Within HSE06 on r²SCAN geometries, an H atom (neighbours Zn at 1.69 Å (which has 4 O), In at 1.83 Å (5 O); nearest O at 2.58 and 2.60 Å) at an O vacancy holding one H (charge -1; as H on metal; the missing O was bonded to 3 In and 1 Zn; nearest metals In at 2.1 Å, In at 2.1 Å, In at 2.4 Å, Zn at 2.4 Å and Zn at 3.0 Å) in amorphous InGaZnO4 (remark: such values missed their lab check, which had only other elements; a learned potential made the glass; it may ionize in a larger cell; metals trap two of the electrons, and in HSE06 such forms are almost never as stable as charge +1) is found to have a quadrupole coupling C_Q of ²H of 0.050 MHz and a field-gradient asymmetry η of 0.71.
Within HSE06 on r²SCAN geometries, an H atom (neighbours Ga at 1.66 Å (which has 4 O), In at 2.38 Å (5 O); nearest O at 2.56 and 2.57 Å) at an O vacancy holding one H (charge +1; as H on metal; the missing O was bonded to 1 In, 2 Ga and 1 Zn; nearest metals Ga at 2.0 Å, Zn at 2.1 Å, In at 2.3 Å, Ga at 2.4 Å and Ga at 3.4 Å) in amorphous multicomponent oxide with In, Ga and Zn cations in a mole ratio of 2:3:1 (remark: such values missed their lab check, which had only other elements; a learned potential made the glass; includes a lasting rearrangement of the glass) is found to have a quadrupole coupling C_Q of ²H of 0.063 MHz and a field-gradient asymmetry η of 0.13.
Within r²SCAN, an H atom (neighbours Zn at 1.62 Å (which has 3 O), Zn at 1.86 Å (4 O); nearest O at 2.32 and 2.71 Å) at an O vacancy with one H 3.6 Å away (charge -1; as H on metal; the missing O was bonded to 4 Zn; the metals nearest to the vacant site are Zn at 1.6 Å, In at 1.6 Å, Zn at 1.9 Å, Zn at 3.3 Å and Zn at 3.5 Å) in amorphous multicomponent oxide with In, Ga and Zn cations in a mole ratio of 1:3:6 (remark: such values missed their lab check, which had only other elements; a learned potential made the glass; metals trap two of the electrons, and in HSE06 such forms are almost never as stable as charge +1) is found to have a quadrupole coupling C_Q of ²H of 0.062 MHz and a field-gradient asymmetry η of 0.36.
Within r²SCAN, an H atom (neighbours Zn at 1.81 Å (which has 4 O), Ga at 1.85 Å (5 O), Zn at 2.22 Å (4 O); nearest O at 2.44 and 2.53 Å) at interstitial H (charge -1; as H on metal; nearest metals Zn at 1.8 Å, Ga at 1.8 Å, Zn at 2.2 Å, Zn at 2.5 Å and Zn at 2.7 Å) in amorphous In-Ga-Zn oxide (In:Ga:Zn = 1:1:4) (remark: such values missed their lab check, which had only other elements; a learned potential made the glass; usually not the lowest form at this charge; the sign means little, as η is near 1) is found to have a quadrupole coupling C_Q of ²H of -0.030 MHz and a field-gradient asymmetry η of 0.89.
An H atom (neighbours Zn at 1.67 Å (which has 3 O), In at 2.00 Å (3 O); nearest O at 2.41 and 2.56 Å) at an O vacancy holding one H (charge -1; as H on metal; the missing O was bonded to 3 In and 1 Zn; nearest metals In at 1.6 Å, In at 2.0 Å, Zn at 2.3 Å, In at 2.7 Å and In at 3.6 Å) in In-Zn-O in the amorphous phase (In:Zn at. ratio 1:3) was studied in HSE06 on r²SCAN geometries (remark: such values missed their lab check, which had only other elements; a learned potential made the glass; it may ionize in a larger cell; metals trap two of the electrons, and in HSE06 such forms are almost never as stable as charge +1), where its quadrupole coupling C_Q of ²H equals 0.058 MHz and its field-gradient asymmetry η equals 0.31.
An H atom (of a hydroxyl; nearest O at 0.968 and 2.09 Å; its O has Zn at 2.03 Å (which has 5 O), Zn at 2.20 Å (4 O), In at 2.28 Å (5 O)) at interstitial H (charge +1; as a hydroxyl; nearest metals Zn at 2.5 Å, Zn at 2.6 Å, In at 2.8 Å, In at 2.8 Å and In at 3.2 Å) in amorphous multicomponent oxide with In, Ga and Zn cations in a mole ratio of 2:1:2 was studied in r²SCAN (remark: such values missed their lab check, which had only other elements; a learned potential made the glass; includes a lasting rearrangement of the glass), where its quadrupole coupling C_Q of ²H equals 0.292 MHz and its field-gradient asymmetry η equals 0.01.
An H atom (of a hydroxyl; nearest O at 0.988 and 2.84 Å; its O has Ga at 1.87 Å (which has 4 O), Ga at 1.91 Å (4 O); H at 1.53 Å) at two interstitial H from a split H2 (charge 0; as one H on metal and a hydroxyl; the metals nearest to either H are Ga at 1.6 Å, Ga at 2.4 Å, Ga at 2.5 Å, Zn at 2.8 Å and Ga at 3.0 Å) in Ga-Zn-O in the amorphous phase (Ga:Zn at. ratio 5:1) was studied in HSE06 on r²SCAN geometries (remark: such values missed their lab check, which had only other elements; a learned potential made the glass), where its quadrupole coupling C_Q of ²H equals 0.235 MHz and its field-gradient asymmetry η equals 0.12.
Within r²SCAN, an H atom (neighbours Zn at 1.67 Å (which has 3 O), Zn at 1.73 Å (2 O), Zn at 1.93 Å (3 O); nearest O at 2.52 and 2.67 Å) at interstitial H (charge -1; as H on metal; nearest metals Zn at 1.7 Å, Zn at 1.7 Å, Zn at 1.9 Å, Zn at 3.1 Å and Zn at 3.2 Å) in In-Zn-O in the amorphous phase (In:Zn at. ratio 1:5) (remark: such values missed their lab check, which had only other elements; a learned potential made the glass; usually not the lowest form at this charge) is found to have a quadrupole coupling C_Q of ²H of -0.048 MHz and a field-gradient asymmetry η of 0.37.
Within LAK on r²SCAN geometries, an H atom (neighbours Ga at 1.55 Å (which has 4 O); nearest O at 2.77 and 2.79 Å) at an O vacancy holding one H (charge +1; as H on metal; the missing O was bonded to 2 Ga and 1 Zn; nearest metals Ga at 1.7 Å, Zn at 3.0 Å, Ga at 3.0 Å, Ga at 3.2 Å and Ga at 3.5 Å) in Ga-Zn-O in the amorphous phase (Ga:Zn at. ratio 2:1) (remark: such values missed their lab check, which had only other elements; a learned potential made the glass; includes a lasting rearrangement of the glass) is found to have a quadrupole coupling C_Q of ²H of 0.081 MHz and a field-gradient asymmetry η of 0.02.
An H atom (neighbours In at 1.91 Å (which has 5 O), In at 2.08 Å (5 O), In at 2.37 Å (5 O); nearest O at 2.55 and 2.64 Å; H at 2.30 Å) at an O vacancy holding two H (charge 0; as two H on metals; the missing O was bonded to 3 In and 1 Zn; nearest metals In at 2.1 Å, In at 2.1 Å, Zn at 2.3 Å, In at 2.5 Å and Zn at 2.9 Å) in amorphous multicomponent oxide with In, Ga and Zn cations in a mole ratio of 3:1:1 was studied in LAK on r²SCAN geometries (remark: such values missed their lab check, which had only other elements; a learned potential made the glass), where its quadrupole coupling C_Q of ²H equals 0.050 MHz and its field-gradient asymmetry η equals 0.31.
Within LAK on r²SCAN geometries, an H atom (neighbours Zn at 1.60 Å (which has 3 O), Zn at 1.76 Å (4 O); nearest O at 2.47 and 2.49 Å) at an O vacancy holding one H (charge -1; as H on metal; the missing O was bonded to 1 Ga and 2 Zn; nearest metals Zn at 1.3 Å, Zn at 2.0 Å, Ga at 2.7 Å, Ga at 3.2 Å and Ga at 3.4 Å) in Ga-Zn-O in the amorphous phase (Ga:Zn at. ratio 1:2) (remark: such values missed their lab check, which had only other elements; a learned potential made the glass; metals trap two of the electrons, and in HSE06 such forms are almost never as stable as charge +1) is found to have a quadrupole coupling C_Q of ²H of 0.052 MHz and a field-gradient asymmetry η of 0.86.
An H atom (neighbours Ga at 1.55 Å (which has 4 O), In at 2.02 Å (6 O); nearest O at 2.23 and 2.39 Å) at interstitial H (charge -1; as H on metal; nearest metals Ga at 1.5 Å, In at 2.0 Å, In at 2.8 Å, Ga at 3.1 Å and In at 3.5 Å) in In-Ga-O in the amorphous phase (In:Ga at. ratio 1:1) was studied in HSE06 on r²SCAN geometries (remark: such values missed their lab check, which had only other elements; a learned potential made the glass; usually not the lowest form at this charge), where its quadrupole coupling C_Q of ²H equals 0.104 MHz and its field-gradient asymmetry η equals 0.10.
Within LAK on r²SCAN geometries, an H atom (neighbours In at 1.91 Å (which has 5 O), In at 2.08 Å (5 O); nearest O at 2.65 and 2.69 Å) at an O vacancy holding one H (charge +1; as H on metal; the missing O was bonded to 4 In; nearest metals In at 2.1 Å, In at 2.1 Å, In at 2.4 Å, In at 2.5 Å and In at 3.5 Å) in In2O3 in the amorphous phase (remark: such values missed their lab check, which had only other elements; a learned potential made the glass) is found to have a quadrupole coupling C_Q of ²H of 0.033 MHz and a field-gradient asymmetry η of 0.63.
Within r²SCAN, an H atom (of a hydroxyl; nearest O at 1.002 and 1.68 Å; its O has Zn at 2.01 Å (which has 4 O), Zn at 2.05 Å (4 O), Zn at 2.16 Å (4 O)) at interstitial H (charge +1; as a hydroxyl; nearest metals Zn at 2.3 Å, Zn at 2.3 Å, Zn at 2.4 Å, Zn at 2.6 Å and Zn at 2.9 Å) in amorphous Ga-Zn oxide (Ga:Zn = 1:5) (remark: such values missed their lab check, which had only other elements; a learned potential made the glass) is found to have a quadrupole coupling C_Q of ²H of 0.187 MHz and a field-gradient asymmetry η of 0.01.
Within HSE06 on r²SCAN geometries, an H atom (neighbours Ga at 1.59 Å (which has 3 O), Ga at 2.02 Å (4 O); nearest O at 2.35 and 2.50 Å) at an O vacancy holding two H (charge +2; as one H on metal and a hydroxyl; the missing O was bonded to 3 Ga; nearest metals Ga at 1.8 Å, Ga at 2.1 Å, Ga at 2.1 Å, Ga at 3.1 Å and Ga at 3.6 Å) in amorphous In-Ga oxide (In:Ga = 1:5) (remark: such values missed their lab check, which had only other elements; a learned potential made the glass) is found to have a quadrupole coupling C_Q of ²H of 0.076 MHz and a field-gradient asymmetry η of 0.34.
Within r²SCAN, an H atom (neighbours Ga at 1.77 Å (which has 5 O), In at 1.87 Å (5 O), Ga at 2.16 Å (4 O); nearest O at 2.33 and 2.46 Å) at interstitial H (charge -1; as H on metal; nearest metals Ga at 1.8 Å, In at 1.9 Å, Ga at 2.2 Å, Ga at 3.2 Å and Ga at 3.3 Å) in amorphous In-Ga-Zn oxide (In:Ga:Zn = 1:4:1) (remark: such values missed their lab check, which had only other elements; a learned potential made the glass; usually not the lowest form at this charge; includes a lasting rearrangement of the glass) is found to have a quadrupole coupling C_Q of ²H of 0.065 MHz and a field-gradient asymmetry η of 0.41.
Within r²SCAN, an H atom (of a hydroxyl; nearest O at 0.967 and 2.06 Å; its O has Ga at 1.87 Å (which has 4 O), Ga at 1.98 Å (5 O)) at interstitial H (charge +1; as a hydroxyl; nearest metals Ga at 2.4 Å, Ga at 2.4 Å, Ga at 2.8 Å, Ga at 3.0 Å and Ga at 3.3 Å) in Ga2O3 in the amorphous phase (remark: such values missed their lab check, which had only other elements; a learned potential made the glass) is found to have a quadrupole coupling C_Q of ²H of 0.290 MHz and a field-gradient asymmetry η of 0.08.
Within r²SCAN, an H atom (neighbours In at 1.84 Å (which has 5 O), In at 1.96 Å (5 O); nearest O at 2.72 and 2.77 Å) at interstitial H (charge -1; as H on metal; nearest metals In at 1.8 Å, In at 2.0 Å, Zn at 2.9 Å, Zn at 3.1 Å and In at 3.4 Å) in amorphous In-Zn oxide (In:Zn = 2:1) (remark: such values missed their lab check, which had only other elements; a learned potential made the glass; usually not the lowest form at this charge) is found to have a quadrupole coupling C_Q of ²H of 0.067 MHz and a field-gradient asymmetry η of 0.07.
Within LAK on r²SCAN geometries, an H atom (neighbours Zn at 1.60 Å (which has 3 O), Zn at 1.75 Å (4 O); nearest O at 2.58 and 2.63 Å) at an O vacancy holding one H (charge -1; as H on metal; the missing O was bonded to 1 Ga and 2 Zn; nearest metals Zn at 1.6 Å, Ga at 1.7 Å, Zn at 2.1 Å, Zn at 3.2 Å and Ga at 3.3 Å) in amorphous multicomponent oxide with In, Ga and Zn cations in a mole ratio of 1:1:2 (remark: such values missed their lab check, which had only other elements; a learned potential made the glass; it may ionize in a larger cell; metals trap two of the electrons, and in HSE06 such forms are almost never as stable as charge +1) is found to have a quadrupole coupling C_Q of ²H of 0.079 MHz and a field-gradient asymmetry η of 0.21.
Within LAK on r²SCAN geometries, an H atom (of a hydroxyl; nearest O at 1.000 and 1.64 Å; its O has Ga at 1.96 Å (which has 5 O), In at 2.17 Å (6 O), In at 2.64 Å (7 O)) at an O vacancy holding two H (charge +2; as one H on metal and a hydroxyl; the missing O was bonded to 1 In and 2 Ga; nearest metals Ga at 1.9 Å, In at 2.2 Å, Ga at 2.5 Å, Ga at 2.8 Å and Ga at 3.6 Å) in In-Ga-O in the amorphous phase (In:Ga at. ratio 1:2) (remark: such values missed their lab check, which had only other elements; a learned potential made the glass) is found to have a quadrupole coupling C_Q of ²H of 0.187 MHz and a field-gradient asymmetry η of 0.13.
Within r²SCAN, an H atom (of a hydroxyl; nearest O at 0.977 and 1.97 Å; its O has Zn at 2.01 Å (which has 4 O), In at 2.24 Å (4 O)) at interstitial H (charge -1; as a hydroxyl; nearest metals Zn at 2.5 Å, In at 2.7 Å, Zn at 2.7 Å, Zn at 2.8 Å and In at 3.1 Å) in amorphous multicomponent oxide with In, Ga and Zn cations in a mole ratio of 2:1:3 (remark: such values missed their lab check, which had only other elements; a learned potential made the glass; metals trap two of the electrons, and in HSE06 such forms are almost never as stable as charge +1; includes a lasting rearrangement of the glass) is found to have a quadrupole coupling C_Q of ²H of 0.260 MHz and a field-gradient asymmetry η of 0.02.
An H atom (of a hydroxyl; nearest O at 0.968 and 2.25 Å; its O has Ga at 1.88 Å (which has 5 O), In at 2.59 Å (6 O)) at interstitial H (charge +1; as a hydroxyl; nearest metals Ga at 2.4 Å, Zn at 2.6 Å, In at 3.0 Å, Ga at 3.1 Å and Zn at 3.3 Å) in amorphous In-Ga-Zn oxide (In:Ga:Zn = 1:3:2) was studied in r²SCAN (remark: such values missed their lab check, which had only other elements; a learned potential made the glass), where its quadrupole coupling C_Q of ²H equals 0.294 MHz and its field-gradient asymmetry η equals 0.09.
An H atom (neighbours Ga at 1.59 Å (which has 2 O), Ga at 1.86 Å (4 O); nearest O at 2.41 and 2.47 Å) at an O vacancy with one H 2.4 Å away (charge -1; as H on metal; the missing O was bonded to 1 Ga and 2 Zn; the metals nearest to the vacant site are Ga at 1.4 Å, Zn at 1.6 Å, Zn at 1.7 Å, Ga at 3.3 Å and Ga at 3.4 Å) in amorphous Ga-Zn oxide (Ga:Zn = 1:1) was studied in HSE06 on r²SCAN geometries (remark: such values missed their lab check, which had only other elements; a learned potential made the glass; metals trap two of the electrons), where its quadrupole coupling C_Q of ²H equals 0.079 MHz and its field-gradient asymmetry η equals 0.31.